Calculated properties

Li2O in P42/mnm, -0.75% uniaxial strain along [100]
functional: HSE06
calculated smallest direct gap: 5.196 eV

Ba2GeSiN4 in I-4
functional: MN12-SX
calculated smallest direct gap: 3.862 eV

Cd4SSe2Te in P-4m2
functional: PBEsol
calculated smallest direct gap: 0.420 eV

ordered In₀.₁₂₅Ga₀.₈₇₅Se₀.₇₅S₀.₂₅ in P3m1, +2% uniaxial strain along [11-20], other dimensions held
functional: HSE06+D3(BJ)
calculated smallest direct gap: 1.551 eV
energy relative to the unstrained cell: 2.958 meV/atom
uniaxial stress, positive in tension: 1.989 GPa